DFT results

r2SCAN+rVV10 gives Na2PtAs (Cmcm) a net spin moment of 0.00 μB/atom.
r2SCAN+rVV10 gives Na3Ni5O10Br2 (Cm) a net spin moment of 0.00 μB/atom.
r²SCAN gives Pd2As2Se3 (Pmn21) a net spin moment of 0.00 μB/atom.
r2SCAN0 predicts that CsBeF3 (Cmc21) has a net spin moment of 0.00 μB/atom.
r²SCAN predicts that CaHgSn (P63mc) has a net spin moment of 0.00 μB/atom.
r2SCANh predicts that LiThNSe (P4/nmm) has a net spin moment of 0.00 μB/atom.
r²SCAN gives NaLi2Be2H7 (I4/mmm) a net spin moment of 0.00 μB/atom.
GGA-PBE predicts that W3B2 (P4/mbm) has a net spin moment of 0.00 μB/atom.